Cd$_{2}$HfO$_{6}$Sn (space group R3, rhombohedral), (0001)-plane biaxial strain: +1.5% | MACE-MPA-0 (machine-learned potential) | strain energy E$_{s}$: 5.565 meV atom⁻¹ | average of the two in-plane principal stresses (tension taken as positive): 4.581 GPa
zinc-blende SZn, -3% strain applied along the [001] axis | PBEsol+D3(BJ) | strain energy E$_{s}$: 2.916 meV atom⁻¹ | uniaxial stress (+ tensile, − compressive): -1.575 GPa
As$_{2}$B$_{3}$Sb (space group Imm2, orthorhombic), [010] axis strained by +3%, remaining dimensions unchanged | LDA | strain energy E$_{s}$: 11.61 meV atom⁻¹ | uniaxial stress (+ tensile, − compressive): 8.220 GPa
SnGe (space group P63mc), -0.5% uniaxial strain along [0001] | GFN1-xTB (tight binding) | strain energy E$_{s}$: 0.180 meV atom⁻¹ | uniaxial stress (+ tensile, − compressive): -0.457 GPa
In$_{3}$Pd$_{2}$ (space group P$\bar{3}$m1, trigonal), -2.4% strain applied along the [0001] axis | MACE-MPA-0 (machine-learned potential) | strain energy E$_{s}$: 5.547 meV atom⁻¹ | uniaxial stress (+ tensile, − compressive): -3.795 GPa
CsCl-type RuV, (110)-plane biaxial strain: +3% | PET-OMat-S (machine-learned potential) | strain energy E$_{s}$: 21.89 meV atom⁻¹ | average of the two in-plane principal stresses (tension taken as positive): 8.241 GPa
cubic diamond (C), +2.4% strain applied along the [111] axis | r²SCAN | strain energy E$_{s}$: 11.79 meV atom⁻¹ | uniaxial stress (+ tensile, − compressive): 27.18 GPa
Ag$_{2}$NiO$_{4}$Pt (space group P2/m, monoclinic), [010] axis strained by +3%, remaining dimensions unchanged | r²SCAN | strain energy E$_{s}$: 9.265 meV atom⁻¹ | uniaxial stress (+ tensile, − compressive): 7.530 GPa
Al2SbAs (space group P4/mmm), -1.2% uniaxial strain along [110] | PET-OMat-S (machine-learned potential) | strain energy E$_{s}$: 1.273 meV atom⁻¹ | uniaxial stress (+ tensile, − compressive): -1.637 GPa
hexagonal beta-CCuNS, under biaxial strain of +1% in the (10$\bar{1}$0) plane, other dimensions fixed | optPBE-vdW | strain energy E$_{s}$: 1.375 meV atom⁻¹ | average of the two in-plane principal stresses (tension taken as positive): 1.410 GPa
Ag3SO4F (space group P-43m), -2% uniaxial strain along [110] | r²SCAN+D4 | strain energy E$_{s}$: 0.424 meV atom⁻¹ | uniaxial stress (+ tensile, − compressive): -0.511 GPa
wurtzite BP (space group P6$_{3}$mc, hexagonal), (0001)-plane biaxial strain: -2% | PET-OMAD-S (machine-learned potential) | strain energy E$_{s}$: 12.74 meV atom⁻¹ | average of the two in-plane principal stresses (tension taken as positive): -9.060 GPa
AlBN$_{2}$ (space group Pmc2$_{1}$, orthorhombic), (100)-plane biaxial strain: -2.4% | PET-OMat-S (machine-learned potential) | strain energy E$_{s}$: 19.15 meV atom⁻¹ | average of the two in-plane principal stresses (tension taken as positive): -15.96 GPa
NiV$_{5}$ (space group P2/m, monoclinic), (001)-plane biaxial strain: +0.5% | MEAM (force field) | strain energy E$_{s}$: 0.616 meV atom⁻¹ | average of the two in-plane principal stresses (tension taken as positive): 1.475 GPa
GeSi3 (space group P2/m), -1.5% biaxial strain in the (010) plane | PET-OMat-S (machine-learned potential) | strain energy E$_{s}$: 5.365 meV atom⁻¹ | average of the two in-plane principal stresses (tension taken as positive): -2.750 GPa
Ca$_{2}$SnTe$_{3}$ (space group Immm, orthorhombic), -2% strain applied along the [010] axis | r²SCAN | strain energy E$_{s}$: 4.418 meV atom⁻¹ | uniaxial stress (+ tensile, − compressive): -2.248 GPa